## PtIr2Rh (R3m)
r²SCAN results
unscreened free-carrier plasma energy ħω_p: 8.16 eV
smallest principal Drude plasma energy ħω_p: 7.20 eV
plasmonic figure of merit −ε′/ε″ at 633 nm: 0.90
solar absorptance of an opaque sample: 18 %
luminous transmittance T_lum for a 10 nm thin film: 10 %
energy width ΔE of the hyperbolic window: 0.00 eV

## Al4Pd2Rh (Cmmm)
r²SCAN results
unscreened free-carrier plasma energy ħω_p: 5.49 eV
smallest principal Drude plasma energy ħω_p: 4.98 eV
lowest plasmon energy: 17.87 eV
plasmonic figure of merit −ε′/ε″ at 633 nm: 0.51
solar absorptance of an opaque sample: 38 %
luminous transmittance T_lum for a 10 nm thin film: 37 %

## InAu4Ba2Si3 (P-4m2)
r²SCAN results
unscreened free-carrier plasma energy ħω_p: 4.97 eV
smallest principal Drude plasma energy ħω_p: 4.39 eV
lowest plasmon energy: 11.97 eV
plasmonic figure of merit −ε′/ε″ at 633 nm: 0.13
solar absorptance of an opaque sample: 40 %
luminous transmittance T_lum for a 10 nm thin film: 30 %

## Al2Gd (Fd-3m)
r²SCAN results
unscreened free-carrier plasma energy ħω_p: 3.73 eV
lowest plasmon energy: 14.49 eV
plasmonic figure of merit −ε′/ε″ at 633 nm: 0.13
solar absorptance of an opaque sample: 41 %
luminous transmittance T_lum for a 10 nm thin film: 20 %
average imaginary part of the interband relative permittivity (800–2500 nm): 39